Computed values

compound & system & method & remark & cation layer 1–2 spacing (surface layer = 1, avg. of both sides) [angstrom] & cation layer 2–3 spacing (surface layer = 1, avg. of both sides) [angstrom] & cation layer 3–4 spacing (surface layer = 1, avg. of both sides) [angstrom] \\
\hline
a free-standing (001) film of 6 cation layers cut from monoclinic (P21/c) ZrO2 & with 1 × (O replaced by 2 F) on each face per 27 Å² cell & r²SCAN+rVV10 & not checked against measurements & 2.608 & 2.623 & 2.620 \\
free-standing (010) slab of monoclinic (P21/c) HfO₂ with 6 cation layers & after adsorption of 1 HCl per 26 Å² on each of the two surfaces & r²SCAN+rVV10 & not checked against measurements & 2.591 & 2.598 & 2.586 \\